First-principles data

When the recoil ejection of HfCl from the surface of m-HfO₂(-111) (bare, then O exchanged for 2 Cl, 0.8/nm²) (HfCl kicked as a unit along the outward surface normal, shared ligands included, bound by 6 Hf-O and 1 Cl-Hf bonds, Hf 2.45 Å below the topmost atom, 1.31 nm² supercell, T = 0 K) is calculated with r2SCAN molecular dynamics (remark: not checked against measurements; it probably comes clear as an ion, and the cost of making it neutral is counted), the residual outward E_trans of escaped HfClO₂ (est., E_recoil = 19.76 eV) is 0.51 eV.